Crystal & Space group & System & Functional & Remark & e²qQ/h (⁹¹Zr) [MHz] & net spin within the atom's Voronoi cell [electrons] \\
\hline
baddeleyite (ZrO2) & - & tantalum replacing zirconium neighboring aluminum replacing zirconium (TaZr–AlZr), charge +1, spin 1/2, about C1 symmetry, nucleus: Zr with 7 O at 2.04 to 2.36 Å, 2.36 Å from the atom with the most spin & r2SCAN on HSE06 geometries & a lower, rearranged state exists & -36.3 & -0.011 \\
ordered Hf0.5Zr0.5O2 & Pc & tantalum replacing hafnium neighboring lanthanum replacing zirconium (TaHf–LaZr), polar orthorhombic phase, Hf and Zr in alternate (001) planes, charge +1, spin 1/2, about C1 symmetry, nucleus: Zr with 7 O at 2.02 to 2.27 Å, 2.12 Å from the atom with the most spin & DD-PBE0 on HSE06 geometries & a lower, rearranged state exists & 40.2 & -0.013 \\